Calculated properties

Task: estimate the r²SCAN result for cubic neptunium monophosphide (Pm-3m).
Answer: magnetic moment 1.97 Bohr magnetons per atom